Calculated properties

* Ta2MnRu [Fm-3m]: DFT (LDA) cell volume per atom 14 Å³/atom
* CoNi2Ga3 [P4/mmm], at 6 gigapascals: DFT-PBEsol (remark: without LO-TO splitting) top zone-centre optical mode 253 1/cm
* Ir3Ge [I4/mcm]: DFT (LDA) cell volume per atom 14 Å³/atom
* Ta2Si [I4/mcm], -1.5% biaxial strain in the (001) plane: r2SCAN+rVV10 mean density of states in a window of roughly ±0.2 eV centred on EF 0.487 states/eV per atom
* Nb5Ag [P4/mmm], with the lattice vectors of Nb5Cu: DFT-HSE06 (remark: without LO-TO splitting) top zone-centre optical mode 249 1/cm
* Rb2Li2ThO4 [C2/m], +0.75% biaxial strain in the (010) plane: r2SCAN+D3(BJ)-ATM calculated electronic band gap 4.3 eV
* VTa3 [P4/mmm]: HSE12 mean density of states in a window of roughly ±0.2 eV centred on EF 1.118 states/eV per atom, mean Fermi speed 5.816 10⁵ m/s
* InGaTe2 [Cm]: PET-OMat-S (machine-learned potential) highest Gamma-point phonon wavenumber of the calculated cell 217.0 1/cm
* LiVTe2 [P6_3/mmc], (0001)-plane biaxial strain: +2%, cell clamped out of plane: DFT-PBEsol strain energy 6.891 meV per atom, half-trace of the in-plane stress tensor (compression negative) 2.642 GPa
* V2Ru3Zn [P4/mmm], -2.4% [001] uniaxial strain: DFT-r2SCAN average strain perpendicular to the loading direction 0.708 %
* BaMgAg2In [I-4m2]: DFT-HSE06 cell volume per atom 27 Å³/atom
* InAl4PSb4 [R3m]: DFT-HSE06 conduction-band effective mass 0.14 m_e